r2SCAN predicts that La3PdO6 in R-3 has an electric field gradient V$_{zz}$ at La of -7.83 ×10²¹ V/m², an EFG asymmetry parameter η at the La site of 0.90, a magnitude of the La quadrupole coupling constant of 39.0 MHz and a highest pure quadrupole resonance frequency of lanthanum of 7.64 MHz.

r2SCAN predicts that L10 PdZn has an electric field gradient V$_{zz}$ at Zn of -1.87 ×10²¹ V/m², an EFG asymmetry parameter η at the Zn site of 0.00, a magnitude of the Zn quadrupole coupling constant of 5.52 MHz and a highest pure quadrupole resonance frequency of zinc of 1.66 MHz.

r2SCAN gives CaYPt in C2/m an electric field gradient V$_{zz}$ at Ca of -5.31 ×10²¹ V/m², an EFG asymmetry parameter η at the Ca site of 0.27, a magnitude of the Ca quadrupole coupling constant of 5.24 MHz, a highest pure quadrupole resonance frequency of calcium of 1.11 MHz, an electric field gradient V$_{zz}$ at Y of 9.95 ×10²¹ V/m² and an EFG asymmetry parameter η at the Y site of 0.38.

r2SCAN gives Ba$_{6}$AgAu$_{2}$N in R3, #146 an electric field gradient V$_{zz}$ at Ag of -1.10 ×10²¹ V/m², an EFG asymmetry parameter η at the Ag site of 0.00, an electric field gradient V$_{zz}$ at N of -0.32 ×10²¹ V/m², an EFG asymmetry parameter η at the N site of 0.00, a magnitude of the N quadrupole coupling constant of 0.157 MHz and a highest pure quadrupole resonance frequency of nitrogen of 0.118 MHz.

r2SCAN gives La2P3N7 in C2/c an electric field gradient V$_{zz}$ at La of 11.0 ×10²¹ V/m², an EFG asymmetry parameter η at the La site of 0.09, a magnitude of the La quadrupole coupling constant of 54.9 MHz and a highest pure quadrupole resonance frequency of lanthanum of 11.8 MHz.

r2SCAN predicts that BaRuO$_{5}$ in R-3c, #167 has an electric field gradient V$_{zz}$ at Ru of -18.9 ×10²¹ V/m², an EFG asymmetry parameter η at the Ru site of 0.01, a magnitude of the Ru quadrupole coupling constant of 211 MHz and a highest pure quadrupole resonance frequency of ruthenium of 63.2 MHz.

r2SCAN predicts that Ca$_{2}$Pd$_{9}$Sn$_{3}$ in Cmcm, #63 has an electric field gradient V$_{zz}$ at Ca of 1.22 ×10²¹ V/m², an EFG asymmetry parameter η at the Ca site of 0.96, a magnitude of the Ca quadrupole coupling constant of 1.20 MHz and a highest pure quadrupole resonance frequency of calcium of 0.232 MHz.

r2SCAN predicts that La$_{2}$YScP$_{4}$ in P2/m, #10 has an electric field gradient V$_{zz}$ at Y of 0.27 ×10²¹ V/m², an EFG asymmetry parameter η at the Y site of 0.44, an electric field gradient V$_{zz}$ at Sc of -0.16 ×10²¹ V/m², an EFG asymmetry parameter η at the Sc site of 0.63, a magnitude of the Sc quadrupole coupling constant of 0.844 MHz and a highest pure quadrupole resonance frequency of scandium of 0.173 MHz.

r2SCAN gives SrCu$_{4}$Sn$_{12}$ in Im-3, #204 an electric field gradient V$_{zz}$ at Sr of 0.00 ×10²¹ V/m², an electric field gradient V$_{zz}$ at Cu of 0.60 ×10²¹ V/m², an EFG asymmetry parameter η at the Cu site of 0.00, a magnitude of the Cu quadrupole coupling constant of 3.19 MHz, a highest pure quadrupole resonance frequency of copper of 1.60 MHz and an electric field gradient V$_{zz}$ at Sn of 8.84 ×10²¹ V/m².

r2SCAN gives LaAu$_{2}$Sn$_{3}$ in C2/m, #12 an electric field gradient V$_{zz}$ at La of -4.17 ×10²¹ V/m², an EFG asymmetry parameter η at the La site of 0.79, a magnitude of the La quadrupole coupling constant of 20.8 MHz and a highest pure quadrupole resonance frequency of lanthanum of 4.16 MHz.

r²SCAN+rVV10 gives Rb$_{2}$ZrTiS$_{5}$ in Cmc2$_{1}$, #36 an electric field gradient V$_{zz}$ at Zr of 5.66 ×10²¹ V/m², an EFG asymmetry parameter η at the Zr site of 0.70, a magnitude of the Zr quadrupole coupling constant of 24.1 MHz, a highest pure quadrupole resonance frequency of zirconium of 6.70 MHz, an electric field gradient V$_{zz}$ at Ti of -3.34 ×10²¹ V/m² and an EFG asymmetry parameter η at the Ti site of 0.67.

r2SCAN gives La4Co2In5 in P2/m an electric field gradient V$_{zz}$ at Co of 4.11 ×10²¹ V/m², an EFG asymmetry parameter η at the Co site of 0.71, a magnitude of the Co quadrupole coupling constant of 41.7 MHz and a highest pure quadrupole resonance frequency of cobalt of 8.46 MHz.

r2SCAN gives YCoNi2 in R-3m an electric field gradient V$_{zz}$ at Ni of -2.05 ×10²¹ V/m², an EFG asymmetry parameter η at the Ni site of 0.83, a magnitude of the Ni quadrupole coupling constant of 8.03 MHz and a highest pure quadrupole resonance frequency of nickel of 4.46 MHz.

r2SCAN gives MnAmS$_{3}$ in Pnma, #62 an electric field gradient V$_{zz}$ at Mn of 1.55 ×10²¹ V/m², an EFG asymmetry parameter η at the Mn site of 0.59, a magnitude of the Mn quadrupole coupling constant of 12.3 MHz and a highest pure quadrupole resonance frequency of manganese of 3.50 MHz.

r2SCAN gives Sr$_{2}$RhPt$_{3}$Zn$_{4}$ in P-4m2, #115 an electric field gradient V$_{zz}$ at Sr of 0.19 ×10²¹ V/m², an EFG asymmetry parameter η at the Sr site of 0.19, a magnitude of the Sr quadrupole coupling constant of 1.44 MHz, a highest pure quadrupole resonance frequency of strontium of 0.239 MHz, an electric field gradient V$_{zz}$ at Rh of 6.07 ×10²¹ V/m² and an EFG asymmetry parameter η at the Rh site of 0.00.

r²SCAN+rVV10 gives Cs$_{2}$ThPo$_{3}$ in C2/m, #12 an electric field gradient V$_{zz}$ at Th of -2.10 ×10²¹ V/m², an EFG asymmetry parameter η at the Th site of 0.38, a magnitude of the Th quadrupole coupling constant of 158 MHz and a highest pure quadrupole resonance frequency of thorium of 46.2 MHz.

r2SCAN predicts that YMg2Ni in Cmcm has an electric field gradient V$_{zz}$ at Y of 5.39 ×10²¹ V/m², an EFG asymmetry parameter η at the Y site of 0.10, an electric field gradient V$_{zz}$ at Mg of -1.01 ×10²¹ V/m², an EFG asymmetry parameter η at the Mg site of 0.52, a magnitude of the Mg quadrupole coupling constant of 4.87 MHz and a highest pure quadrupole resonance frequency of magnesium of 1.39 MHz.

r2SCAN predicts that Ni$_{6}$Pt$_{12}$Cu in R-3, #148 has an electric field gradient V$_{zz}$ at Ni of -3.51 ×10²¹ V/m², an EFG asymmetry parameter η at the Ni site of 0.33, a magnitude of the Ni quadrupole coupling constant of 13.8 MHz, a highest pure quadrupole resonance frequency of nickel of 7.00 MHz, an electric field gradient V$_{zz}$ at Cu of -0.85 ×10²¹ V/m² and an EFG asymmetry parameter η at the Cu site of 0.00.

r2SCAN gives BeCdSi2As4 in I-4 an electric field gradient V$_{zz}$ at Be of 0.124 ×10²¹ V/m², an EFG asymmetry parameter η at the Be site of 0.00, a magnitude of the Be quadrupole coupling constant of 0.158 MHz, a highest pure quadrupole resonance frequency of beryllium of 0.079 MHz, an electric field gradient V$_{zz}$ at Cd of 0.46 ×10²¹ V/m² and an EFG asymmetry parameter η at the Cd site of 0.00.

r2SCAN predicts that Sc$_{2}$HfAl$_{3}$ in Imma, #74 has an electric field gradient V$_{zz}$ at Hf of 7.02 ×10²¹ V/m², an EFG asymmetry parameter η at the Hf site of 0.43, a magnitude of the Hf quadrupole coupling constant of 572 MHz and a highest pure quadrupole resonance frequency of hafnium of 120 MHz.

r2SCAN gives Sr$_{2}$PtO$_{4}$ in Pbam, #55 an electric field gradient V$_{zz}$ at Sr of -11.1 ×10²¹ V/m², an EFG asymmetry parameter η at the Sr site of 0.63, a magnitude of the Sr quadrupole coupling constant of 82.0 MHz and a highest pure quadrupole resonance frequency of strontium of 13.2 MHz.

r2SCAN gives Y$_{2}$Au$_{8}$Ga in Immm, #71 an electric field gradient V$_{zz}$ at Y of -3.02 ×10²¹ V/m², an EFG asymmetry parameter η at the Y site of 0.91, an electric field gradient V$_{zz}$ at Ga of 13.6 ×10²¹ V/m², an EFG asymmetry parameter η at the Ga site of 0.34, a magnitude of the Ga quadrupole coupling constant of 56.1 MHz and a highest pure quadrupole resonance frequency of gallium of 28.6 MHz.

r2SCAN gives Fe$_{3}$NiP$_{4}$ in Pm, #6 an electric field gradient V$_{zz}$ at Ni of -1.57 ×10²¹ V/m², an EFG asymmetry parameter η at the Ni site of 0.69, a magnitude of the Ni quadrupole coupling constant of 6.15 MHz and a highest pure quadrupole resonance frequency of nickel of 3.31 MHz.

r2SCAN predicts that Sc$_{3}$CSF in P2$_{1}$/m, #11 has an electric field gradient V$_{zz}$ at C of 0.38 ×10²¹ V/m², an EFG asymmetry parameter η at the C site of 0.37, an electric field gradient V$_{zz}$ at S of 2.48 ×10²¹ V/m², an EFG asymmetry parameter η at the S site of 0.07, a magnitude of the S quadrupole coupling constant of 4.16 MHz and a highest pure quadrupole resonance frequency of sulfur of 2.08 MHz.